## CoNiSn2 [Pmc21], using the CoNiGe2 cell parameters
DFT-r2SCAN results
mean NN distance: 2.348 Å
mean radius of the first coordination shell around the tin site: 2.462 Å

## Ga2InN3 [R3], uniaxial strain ∥ [0001]: +1.6%, transverse dimensions constant
DFT-r2SCAN results
effective mass of electrons: 0.11 mₑ

## HgCl [I4/mmm]
rev-vdW-DF2 results
K0: 21 GPa
observed: bulk modulus = 20.83 GPa (tetragonal, 298 K, adiabatic, Hill average of single-crystal constants, Brillouin scattering elastic constants)

## LaYH6O6 [P-6]
LAK results
atomic volume: 9.6 Å³ per atom

## HfNb4N5 [I4/mmm], uniaxial strain ∥ [001]: +1.5%, transverse dimensions constant
DFT-PBE results
mean NN distance: 2.217 Å
shortest bond length from Nb to its first coordination sphere: 2.225 Å
maximum first-shell Nb–neighbour separation r_max: 2.473 Å

## Cr6C5 [C2/m]
PET-OMat-S (machine-learned potential) results
G_Hill: 141.6 GPa
E_VRH: 345.4 GPa
isotropic Poisson ratio (VRH): 0.220
longitudinal sound velocity vl (polycrystalline): 8.073 km/s
polycrystalline shear wave velocity: 4.836 km/s
elastic Debye temperature θD: 758.1 K

## PbSiP2 [P3m1]
DFT (LDA) results
remark: doubtful: the gap is so narrow that the bands may be crossed or inverted
calculated Eg (direct): 0.725 eV

## LiLaBi2 [P4/nmm], ε_[110] = -0.75%, uniaxial
DFT-r2SCAN results
mean transverse normal strain: 0.246 %